Calculated properties

| Crystal | System | Functional | Remark | E_vert(+1 → 0) − E_V in 4H-SiC [eV] | Ionic relaxation energy in charge state 0 after a vertical transition from charge state +1 [eV] | E_vert(0 → +1) − E_V in 4H-SiC [eV] | Ionic relaxation energy in charge state +1 after a vertical transition from charge state 0 [eV] | Configuration coordinate displacement ΔQ for the +1/0 transition [amu^½ Å] |
|---|---|---|---|---|---|---|---|---|
| C vacancy near the SiO2-covered polar faces of 4H-SiC | 5.8 Å from interface 2 toward the 4H-SiC bulk, C face (000-1) of 4H-SiC in contact with SiO2, Si-coordinated site, CN = 4 | HSE06 | one site in one model; this method missed its lab check | 2.36 | 0.68 | 0.94 | 0.74 | 2.5 |